| Formula | Symmetry | Theory | Result |
|---|---|---|---|
| K2SnCl4I2 | I4/mmm | GW (G0W0@r²SCAN) | computed min. direct gap 3.747 eV; median optical transition energy 10.38 eV |
| Hf₂TiSiO₈ | No. 10 | rev-vdW-DF2 | harmonic average of the effective mass of holes over crystal directions 1.896 m0 |